Computed values

[LDA] an NbOI2-type monolayer of TaOFCl (F above, Cl below), in a form with no polar shift, on the polar form's lattice (remark: not checked against measurements; it has no polar well): energy difference ΔE (this structure minus the polar one) = 0.0 meV per 8-atom cell
[r²SCAN] an NbOI2-type monolayer of NbOI2, at +4% biaxial strain, in a form with the cell's two metals shifted opposite ways, on the polar form's lattice (remark: not checked against measurements): energy difference ΔE (this structure minus the polar one) = 18.71 meV per 8-atom cell
[r²SCAN+rVV10] an NbOI2-type monolayer of NbOClI (Cl and I on alternate bridges, with the metals paired across Cl), in a form that is antipolar, with alternate rows of cells reversed, on the polar form's lattice (remark: not checked against measurements): energy difference ΔE (this structure minus the polar one) = -0.1 meV per 8-atom cell